Formula	Space group	System	Method	Remark	Maximum zone-center phonon frequency (no LO-TO splitting) [cm-1]
MgHgBe2Te4	P3m1	-	PET-MAD-S 1.6 (machine-learned potential)	without LO-TO splitting	476
PdPbF6	R-3m	-	r2SCAN	without LO-TO splitting	581
GaAlO3	R3c	-	r2SCAN	without LO-TO splitting	731
BeCd2Zn2Te5	R3m	-	r2SCAN	without LO-TO splitting	467
CdNiC2O6	R-3	-1% biaxial strain in the (0001) plane	HSE06	without LO-TO splitting	1469
PtGaSi	F-43m	-	SG4	without LO-TO splitting	241
InAlS3	R3c	uniaxially strained by -3% along [0001]	PBEsol	without LO-TO splitting	379
titanium monofluoride	R-3m	+2% equibiaxial strain in (0001)	rVV10	without LO-TO splitting	497
HfCr5Ga2	P-4m2	-	MACE-MPA-0 (machine-learned potential)	without LO-TO splitting	223
AuCuIn2Te4	I-4	-	PET-OMAD-S (machine-learned potential)	without LO-TO splitting	174
Fr4ZnP2	R-3m	-	PET-MAD-S 1.6+D3(BJ) (machine-learned potential)	without LO-TO splitting	413
HfTaAu	P4/nmm	-	MACE-MPA-0 (machine-learned potential)	without LO-TO splitting	139
Cd2PAt	I-42d	-	r2SCAN	without LO-TO splitting	354
ZrPdGa	P-6m2	-	PET-OMat-S (machine-learned potential)	without LO-TO splitting	214
Pb6STe5	P-3m1	-	r2SCAN	without LO-TO splitting	185
Ba2ZnH6	P-3m1	+2.4% biaxial strain in the (0001) plane, other dimensions held	r2SCAN	without LO-TO splitting	1180
In4AlAs2Bi3	Imm2	-	PBEsol	without LO-TO splitting	292
In3AlAs3Bi	R3m	-	PBEsol	without LO-TO splitting	284
La2B2O4SeS	Cm	-	SevenNet-0 (machine-learned potential)	without LO-TO splitting	1439
Li5InO4	C2/m	-	r2SCAN	without LO-TO splitting	651
GeS2	I-42d	-1.2% uniaxial strain along [110]	r2SCAN	without LO-TO splitting	404
HfLuB4	Pmmm	-	r2SCAN	without LO-TO splitting	808
Ti4InGeN2	P-6m2	-	PET-OMat-S (machine-learned potential)	without LO-TO splitting	574
niobium	Fddd	-0.75% equibiaxial strain in (010)	PBEsol	without LO-TO splitting	233
HfCoNiSi3	R3m	(0001) plane strained biaxially by +1%, remaining dimensions unchanged	r2SCAN	without LO-TO splitting	336
CaAlF6	Fm-3m	+0.75% uniaxial strain along [111]	vdW-DF-cx	without LO-TO splitting	586
In5AlAs2Sb4	P3m1	-	MACE-MPA-0 (machine-learned potential)	without LO-TO splitting	289
Ba3MoO6	C2/m	-1% biaxial strain in the (010) plane	r2SCAN	without LO-TO splitting	767
Mg2Hg2SSe3	P3m1	-	PBEsol	without LO-TO splitting	340
Ti2CuAl3	R-3m	(11-20) plane strained biaxially by +2.25%, remaining dimensions unchanged	r2SCAN	without LO-TO splitting	507
Al3B2As5	Imm2	-	r2SCAN	without LO-TO splitting	599
TaCu2Al	P4/mmm	-	HSE06	without LO-TO splitting	363